Rh$_{5}$Ti (space group No. 65), Zr$_{Ti}$ defect, substituted fraction x = 1/6
functional: r2SCAN+rVV10
density of electronic states g(E) within roughly 0.4 eV on either side of the Fermi level: 0.974 states/eV per atom

9R-barium ruthenate (space group No. 166), Zn$_{Ru}$ defect (site 2 of 2), substituted fraction x = 1/6
functional: optPBE-vdW
density of electronic states g(E) within roughly 0.4 eV on either side of the Fermi level: 0.612 states/eV per atom

Al$_{2}$Ta$_{3}$Zr$_{3}$C$_{4}$ (space group No. 156), neutral Vac$_{Zr}$ defect (site 1 of 3), simulation box of 36 atoms
functional: r2SCAN+SOC
density of electronic states g(E) within roughly 0.4 eV on either side of the Fermi level: 0.306 states/eV per atom

Ga$_{4}$Pd$_{3}$Ba (space group No. 123), neutral Ba$_{i}$ defect, simulation box of 32 atoms
functional: HISS
density of electronic states g(E) within roughly 0.4 eV on either side of the Fermi level: 0.355 states/eV per atom

InPd$_{14}$Mg (space group No. 123), neutral Vac$_{Pd}$ defect (site 3 of 5), simulation box of 32 atoms
functional: DFT-PBEsol
density of electronic states g(E) within roughly 0.4 eV on either side of the Fermi level: 1.210 states/eV per atom

WV$_{3}$Ti$_{2}$ (space group No. 166)
functional: vdW-DF2
density of electronic states g(E) within roughly 0.4 eV on either side of the Fermi level: 1.676 states/eV per atom

Ti$_{2}$WZr$_{2}$C$_{5}$ (space group No. 160), neutral Vac$_{C}$ defect (next to 3 Ti and 3 Zr), simulation box of 40 atoms
functional: DFT-r2SCAN
density of electronic states g(E) within roughly 0.4 eV on either side of the Fermi level: 0.288 states/eV per atom

CuNiZr$_{4}$ (space group No. 97), Nb$_{Zr}$ defect, substituted fraction x = 1/16
functional: DFT-r2SCAN
density of electronic states g(E) within roughly 0.4 eV on either side of the Fermi level: 1.090 states/eV per atom

AlFe$_{5}$ (space group No. 123)
functional: TASK
density of electronic states g(E) within roughly 0.4 eV on either side of the Fermi level: 0.651 states/eV per atom
spin polarization around the Fermi energy: -58.48 %
largest on-site spin moment: 2.739 Bohr magnetons

Pt$_{2}$LaMg$_{2}$ (space group No. 10)
functional: r2SCAN+SOC
density of electronic states g(E) within roughly 0.4 eV on either side of the Fermi level: 0.501 states/eV per atom

ordered Ba$_{0.25}$Sr$_{0.75}$Ir (space group No. 6)
functional: DFT-PBEsol
density of electronic states g(E) within roughly 0.4 eV on either side of the Fermi level: 0.564 states/eV per atom
mixing energy relative to BaIr and SrIr in the Pnma structure: 3.351 meV per atom

Al$_{16}$Rh$_{7}$Ti$_{6}$ (space group No. 225), Cd$_{Al}$ defect (9-fold site), substituted fraction x = 1/16
functional: rev-vdW-DF2
density of electronic states g(E) within roughly 0.4 eV on either side of the Fermi level: 0.616 states/eV per atom

A15 trivanadium silicide (space group No. 223), Ru$_{V}$ defect, substituted fraction x = 1/24
functional: DFT-HSE06
density of electronic states g(E) within roughly 0.4 eV on either side of the Fermi level: 0.810 states/eV per atom

C14 Laves phase Mg$_{2}$Ba, neutral Vac$_{Mg}$ defect (6-fold site), simulation box of 36 atoms
functional: SCAN
density of electronic states g(E) within roughly 0.4 eV on either side of the Fermi level: 0.805 states/eV per atom

Au2InSn3 (space group P-6m2)
functional: r2SCAN+D3(BJ)-ATM
density of electronic states g(E) within roughly 0.4 eV on either side of the Fermi level: 0.428 states/eV per atom

Pd$_{3}$Co$_{3}$Fe$_{2}$ (space group No. 156)
functional: AM05
density of electronic states g(E) within roughly 0.4 eV on either side of the Fermi level: 1.065 states/eV per atom
spin polarization around the Fermi energy: -57.43 %
largest on-site spin moment: 2.768 Bohr magnetons